{"compound": "Ag2RuF6", "space_group": "No. 136", "method": "r2SCAN meta-GGA", "formation energy [eV per atom]": -1.67}
{"compound": "Mg2Fe2Se5", "space_group": "No. 164", "method": "r2SCAN+rVV10", "magnetisation with spins free to turn [T]": 0.00, "lead of the lowest order, collinear or not, over parallel spins [meV per magnetic atom]": 374}
{"compound": "CoHfS3", "space_group": "P3m1", "method": "r2SCAN+rVV10", "volume [Å³ per atom]": 20.5}
{"compound": "BaCu4N2", "space_group": "No. 2", "method": "r2SCAN meta-GGA", "formation energy [eV per atom]": -0.18}